First-principles data

Task: estimate the HSE06 result for Mg₂Sn₂GeO₈ (C2, monoclinic) (remark: doubtful: it includes the strain energy of another functional's geometry).
Answer: ΔE_mix vs. C2/m Mg₂Ge₃O₈ and C2/m Mg₂Sn₃O₈ 18.47 meV per atom